Computed values

* Mo3Al (#223), P trapped at a vacancy of Mo, P coordinated by 11 Mo and 1 Al, one Al displaced from its lattice site onto the Mo sublattice: r²SCAN+rVV10 on rescaled r²SCAN geometries (remark: not checked against measurements) binding energy of interstitial P to the vacancy (positive if they attract, without zero-point energy) 7.03 eV, binding energy of interstitial P to the vacancy (positive if they attract, with zero-point energy from r2SCAN) 7.06 eV